Calculated properties

Task: estimate the DD-PBE0 on HSE06 geometries result for a pair made of a Li substitutional on Ga and a Sc substitutional on Ga in α-gallium(III) nitride (charge 0, spin 1, about Cs symmetry, nucleus: Sc with 4 N at 2.02 to 2.11 Å, part of the defect, 4.61 Å from the atom with the most spin) (remark: transition-metal guests' couplings missed their lab check).
Answer: isotropic ⁴⁵Sc hyperfine coupling constant A_iso 1.91 MHz and b(⁴⁵Sc) (where A_∥ = a + 2b) 1.63 MHz

Task: estimate the DD-PBE0 on HSE06 geometries result for a pair made of a Cl substitutional on C and a Sc substitutional on Si in 4H-silicon carbide (4H polytype, charge -1, spin 1/2, on the hexagonal site of C and the quasi-cubic site of Si, about C1 symmetry, nucleus: Sc with 3 C at 2.06 to 2.14 Å and 1 Cl at 2.33 Å, part of the defect, 3.7 Å from the atom with the most spin) (remark: transition-metal guests' couplings missed their lab check).
Answer: isotropic ⁴⁵Sc hyperfine coupling constant A_iso -0.03 MHz and b(⁴⁵Sc) (where A_∥ = a + 2b) 0.71 MHz